Computed values

* monoclinic hafnium dioxide (space group P2₁/c), pair made of substitutional Ca on the Hf site and substitutional Nb on the Hf site, charge 0, spin 1/2, about C1 symmetry, nucleus: Nb with 7 O at 1.86 to 2.32 Å, part of the defect, 3.73 Å from the atom with the most spin: PBEsol on HSE06 geometries (remark: transition-metal guests' couplings missed their lab check; this charge is never the stable one) ⁹³Nb isotropic hyperfine coupling constant -2.87 MHz, dipolar ⁹³Nb hyperfine coupling T (A∥ = A_iso + 2T) -0.28 MHz
* MgO (magnesia), substitutional Nb on the Mg site, charge +2, spin 1/2, about D4h symmetry, nucleus: Nb with 6 O at 2.00 to 2.09 Å, part of the defect and with the most spin: DD-PBE0 on HSE06 geometries (remark: transition-metal guests' couplings missed their lab check; much of the isotropic part may be the PAW potential's error; the PAW potential put a test molecule's isotropic part far off; the orbital term is left out, and may be large) ⁹³Nb isotropic hyperfine coupling constant -290 MHz
* monoclinic ZrO2 (space group P21/c), Nb on Zr's site next to Y on Zr's site, charge +1, spin 1/2, about C1 symmetry, nucleus: Nb with 7 O at 1.89 to 2.28 Å, part of the defect, 3.69 Å from the atom with the most spin: HSE06 hybrid DFT (remark: transition-metal guests' couplings missed their lab check) ⁹³Nb isotropic hyperfine coupling constant -1.90 MHz, dipolar ⁹³Nb hyperfine coupling T (A∥ = A_iso + 2T) 0.39 MHz